First-principles data

According to HSE06 hybrid DFT, the tetragonal FeCoPt4Ni2(1 0 0) surface in I4/mmm, no. 139 (slab thickness = 3.8 Å) has a vacuum work function of 5.11 eV.
At the HSE06 hybrid DFT level, the tetragonal ScV2Ga4(1 0 1) surface in I4/mmm, no. 139 (slab thickness = 12.0 Å) shows a vacuum work function of 4.68 eV.
According to r2SCAN+SOC, the tetragonal BaNbRhAs2(1 0 0) surface in I-4m2, no. 119 (slab thickness = 8.2 Å) has a vacuum work function of 3.83 eV.
According to r2SCAN meta-GGA, a (0001) film of Mg6Ir2Rh (about 8 Å thick (on the ordered crystal's own axes), with Ag for the outermost Mg) has a vacuum work function of 4.15 eV.
At the HISS level, the orthorhombic TiCu2(1 0 0) surface in Cmcm, no. 63 (slab thickness = 7.9 Å) shows a vacuum work function of 4.85 eV.
According to r2SCAN meta-GGA, the tetragonal CaFeCoC2(1 0 0) surface in I-4m2, no. 119 (slab thickness = 10.2 Å) has a vacuum work function of 4.21 eV.
According to DFT (PBEsol), the tetragonal Ta5Mo(1 1 0) surface in P4/mmm, no. 123 (slab thickness = 6.9 Å) has a vacuum work function of 4.78 eV.
According to r2SCAN meta-GGA, the tetragonal U2W(1 0 0) surface in I4/mmm, no. 139 (slab thickness = 5.1 Å) has a vacuum work function of 3.22 eV.
According to DFT (PBEsol), the monoclinic Ru3Co2Ni2(0 1 0) surface in Cm, no. 8 (slab thickness = 6.4 Å) has a vacuum work function of 4.65 eV.
At the r2SCAN+rVV10 level, Se-site Sb (site 7 of 7) in a sheet of Sn4SSe7 (1 of 21 replaced) shows a vacuum work function of 5.91 eV.
According to r2SCAN meta-GGA, a (101)-cut slab of ScAgAs2 (~11 Å thick, indexed on the ordered crystal's axes, outermost Ag replaced by Pd) has a vacuum work function of 3.85 eV.
According to HSE06 hybrid DFT, the (100) surface of ZrCu2Si2 in I4/mmm (11.2 Å film) has a vacuum work function of 4.70 eV.